YLuFe2CGe2 (Cm) by DFT-r2SCAN → mean bond length between the Lu site and its 2 nearest neighbours 2.529 Å